Simulation summary

Measurements on P4S3 (α, Pnma) find a bulk modulus of 5.9 GPa (298 K, isothermal). At the r2SCAN+rVV10 level, P4S3 (R3m) shows a bulk modulus of 10 GPa.
At the r2SCAN+rVV10 level, SbAs3Te6 (P21/m) shows a bulk modulus of 25 GPa.
At the r2SCAN+U+rVV10 level, Mn(SO4)2 (P-3) shows a bulk modulus of 35 GPa.
According to r²SCAN, Mg19SbCN9S2 (P63/mmc) has a bulk modulus of 99 GPa.
At the r²SCAN level, Zr2Be2Te (P-6m2) shows a bulk modulus of 109 GPa.
At the r²SCAN level, FeB2 (P63/mmc) shows a bulk modulus of 263 GPa.
At the r²SCAN level, Sc6Ni8Ru8Si7 (Fm-3m) shows a bulk modulus of 182 GPa.
According to r²SCAN, Ta4Nb2C5 (C2/m) has a bulk modulus of 272 GPa.